## ZnTe in F-43m, As on Zn's site, charge +1
HSE06 results
remark: from a small supercell, whose images affect the defect strongly
on-site force constant of As (in any direction): 6.8 eV/Å²